Simulation summary

non-crystalline In–Ga–Zn oxide with [In]:[Ga]:[Zn] = 5:1:6, Ga atom (neighbours O at 1.82, 1.87 and 1.92 Å; H at 1.62 Å; nearest metal In at 2.96 Å; 1.62 Å from the defect) at an O vacancy holding one H (charge +1; as H on metal; the missing O was bonded to 3 In and 1 Ga; nearest metals Ga at 1.7 Å, In at 2.4 Å, In at 2.4 Å, In at 2.8 Å and Zn at 3.5 Å) / HSE06 on r²SCAN geometries (remark: such values missed their lab check; a learned potential made the glass) / C_Q (e²qQ/h) of ⁷¹Ga 18.9 MHz / electric-field-gradient (EFG) asymmetry η 0.80
amorphous Ga-Zn oxide (Ga:Zn = 2:1), Ga atom (bonded to 4 O at 1.79 to 1.89 Å), defect-free, quenched sample 7 / LAK on r²SCAN geometries (remark: such values missed their lab check; a learned potential made the glass) / C_Q (e²qQ/h) of ⁷¹Ga -14.3 MHz
amorphous In-Ga oxide (In:Ga = 1:2), Ga atom (bonded to 4 O at 1.81 to 1.89 Å), defect-free, quenched sample 7 / LAK on r²SCAN geometries (remark: such values missed their lab check; a learned potential made the glass) / C_Q (e²qQ/h) of ⁷¹Ga 20.5 MHz
amorphous InGaZnO4 (cooled at 3 K/ps), Ga atom (bonded to 4 O; 3.85 Å from the defect) at an O vacancy (charge +2; the missing O was bonded to 1 In and 1 Ga; nearest metals In at 2.3 Å, Zn at 2.9 Å, Ga at 3.1 Å, In at 3.2 Å and In at 3.3 Å) / LAK on r²SCAN geometries (remark: such values missed their lab check; a learned potential made the glass; includes a lasting rearrangement of the glass) / C_Q (e²qQ/h) of ⁷¹Ga -20.7 MHz